DFT results

LiTlZrF6 (P312), +3% biaxial strain in the (0001) plane by r²SCAN (remark: without LO-TO splitting) -> highest phonon wavenumber at q = 0 (without LO–TO splitting) 568 cm⁻¹
AgK$_{2}$Sb (#63) by GGA-PBEsol (remark: without LO-TO splitting) -> highest phonon wavenumber at q = 0 (without LO–TO splitting) 197 cm⁻¹
AlNiMnW (#216), +4.5% shear strain between [001] and [110] by HSE (remark: without LO-TO splitting) -> highest phonon wavenumber at q = 0 (without LO–TO splitting) 362 cm⁻¹
Cd$_{5}$Se$_{3}$Te$_{2}$ (#44), +1.6% biaxial strain in the (010) plane, other dimensions held by r²SCAN (remark: without LO-TO splitting) -> highest phonon wavenumber at q = 0 (without LO–TO splitting) 181 cm⁻¹